* Na<sub>2</sub>PdS (Cmcm, no. 63): DFT-HSE06 calculated least direct gap 1.04 eV, calculated band gap with spin-orbit coupling 0.56 eV, density 3.89 g/cm³, energy above competing phases -4 meV/atom
* thallium(III) chloride (R-3c, no. 167): DFT-HSE06 calculated least direct gap 1.98 eV, calculated band gap with spin-orbit coupling 1.97 eV
* dicalcium ferrite (P-3m1, no. 164): r²SCAN+U calculated least direct gap 2.15 eV
* LuY<sub>3</sub>S<sub>6</sub> (P2<sub>1</sub>/m, no. 11): DFT-HSE06 calculated least direct gap 1.57 eV, calculated band gap with spin-orbit coupling 1.50 eV
* Bi<sub>2</sub>GeO<sub>5</sub> (Cmc2<sub>1</sub>, no. 36): DFT-HSE06 calculated least direct gap 3.86 eV; vs experiment: Bi2GeO5 (orthorhombic, Cmc21): optical gap = 3.35 eV (powder, nanostructure, from absorption edge near 370 nm, nanosheet microflowers, UV-vis diffuse reflectance)
* La<sub>2</sub>SiO<sub>4</sub>Te (Pbcm, no. 57): DFT-HSE06 calculated least direct gap 3.12 eV, calculated band gap with spin-orbit coupling 3.04 eV
* rubidium indium diselenide (C2/c, no. 15): DFT-HSE06 calculated least direct gap 2.55 eV, calculated band gap with spin-orbit coupling 2.41 eV
* Na2Ba4O5 (P-3m1): DFT-HSE06 calculated least direct gap 3.64 eV